{"compound": "ordered Ba0.5Ca0.5ZrO3", "space_group": "P4/mmm", "method": "PBE", "volume [Å³/atom]": 14.6}
{"compound": "ordered MoS1.5Se0.5", "space_group": "Pmn21", "method": "PBE+D3(BJ)", "volume [Å³/atom]": 17.9}